Formula, Case, Method, "Shortest Si–W distance between the molecule and the surface (Si in the molecule, W in the surface) [Å]", "Vertical position of the precursor's Si atom relative to the topmost non-hydrogen atom of the unperturbed layer, positive above [Å]", Bader net charge of the adsorbate [e]
clean tungsten (110) surface, "SiH3(NSi2H6) adsorbed on a full inhibitor layer of aniline (bound by aniline → C6H6N* + ½ H2; 2.7 per nm²), less one molecule per cell,, 1.48 nm² cell", r2SCAN+rVV10, 2.48, -0.6, -0.93